{"compound": "YNi2Al", "space_group": "P63/mmc", "method": "DFT-r2SCAN", "reflectivity at 450 nm [%]": 51, "reflectivity at 550 nm [%]": 57, "reflectivity at 633 nm [%]": 53, "reflectivity at 650 nm [%]": 53}
{"compound": "CaPt2GaSn", "space_group": "P4/nmm", "method": "DFT-r2SCAN", "reflectivity at 450 nm [%]": 47, "reflectivity at 550 nm [%]": 60, "reflectivity at 633 nm [%]": 69, "reflectivity at 650 nm [%]": 71}
{"compound": "LaMg4Rh", "space_group": "Pmma", "method": "DFT-r2SCAN", "reflectivity at 450 nm [%]": 54, "reflectivity at 550 nm [%]": 58, "reflectivity at 633 nm [%]": 64, "reflectivity at 650 nm [%]": 65}
{"compound": "Y2NiPtAl4", "space_group": "Amm2", "method": "DFT-r2SCAN", "reflectivity at 450 nm [%]": 52, "reflectivity at 550 nm [%]": 54, "reflectivity at 633 nm [%]": 56, "reflectivity at 650 nm [%]": 57}
{"compound": "Sr2Ir2Zn", "space_group": "Immm", "method": "DFT-r2SCAN", "reflectivity at 450 nm [%]": 43, "reflectivity at 550 nm [%]": 48, "reflectivity at 633 nm [%]": 51, "reflectivity at 650 nm [%]": 51}
{"compound": "Y4PtTe2Se", "space_group": "P2/m", "method": "r2SCAN+rVV10", "reflectivity at 450 nm [%]": 27, "reflectivity at 550 nm [%]": 27, "reflectivity at 633 nm [%]": 25, "reflectivity at 650 nm [%]": 25}
{"compound": "Ca2Au3Zn5", "space_group": "P-4m2", "method": "DFT-r2SCAN", "reflectivity at 450 nm [%]": 62, "reflectivity at 550 nm [%]": 76, "reflectivity at 633 nm [%]": 73, "reflectivity at 650 nm [%]": 71}
{"compound": "La2AgAu", "space_group": "Pm", "method": "DFT-r2SCAN", "reflectivity at 450 nm [%]": 40, "reflectivity at 550 nm [%]": 56, "reflectivity at 633 nm [%]": 65, "reflectivity at 650 nm [%]": 66}